Task: estimate the PBEsol ΔSCF on r2SCAN+rVV10 geometries result for a Xe atom (bonded to Hf of the surface) of reacted XeF2 (split into Xe (on Hf) and 2 × F (on Hf)) on clean monoclinic HfO2(001) slab (surface concentration Γ = 0.95 nm⁻²) (remark: its lab check passed, but had no case like this; the surface is metastable, as it has a lower form; other products may be lower).
Answer: EB(Xe 3d5/2) (adsorbate-free surface E_vac = 0, calibrated to one experimental line) 675.64 eV